With strained cells' levels (r2SCAN, without spin-orbit coupling), we obtain for Pb2SnO4 [P42/mbc] a deformation potential constant E_1 for electrons of 3.3 eV.